Calculated properties

rev-vdW-DF2//r2SCAN+rVV10 predicts that the reaction In* + 3 F* + 2 NH3(g) → In vacancy + InF(NH2)2(g) + 2 HF(g) at a top In atom (originally bonded to 3 O and 3 F) on In2O3(111) (bixbyite, Ia-3, fluorinated surface, 3.4 F/nm²) (surface unit cell of 1.78 nm²) (remark: r2SCAN+rVV10 missed its lab check on which materials etch) has an overall reaction energy per atom removed of 6.30 eV.
PBEsol on r2SCAN geometries predicts that one impact of a neutral 25 eV Ar atom on HF-treated α-cristobalite SiO2(101), 4.9 single silanols and 2.5 added HF per nm² (impacting along the normal, in-plane distances 1.30 Å from O (1.1 Å below the top) and 0.26 Å from Si (2.1 Å below the top), at 0 K, when the force on the projectile peaks) (remark: not checked against measurements; one trajectory, not a mean) has a potential energy (relative to the slab at rest and the projectile far away) of 12.53 eV.